Q: What does PET-OMAD-S (machine-learned potential) give for Ta₄WC₅ in No. 87?
A: The mean atomic volume is 11 Å3/atom.

Task: estimate the GGA-PBEsol result for SnSiC₂ in No. 156 (P3m1 order with 12% unlike pairs).
Answer: mean atomic volume 13 Å3/atom

Q: What does r²SCAN give for Ga₃NPAs in No. 44?
A: The mean atomic volume is 18 Å3/atom.

Q: What does GGA-PBE give for PbZnSe2 in P3m1 (at 2 GPa)?
A: The mean atomic volume is 29 Å3/atom.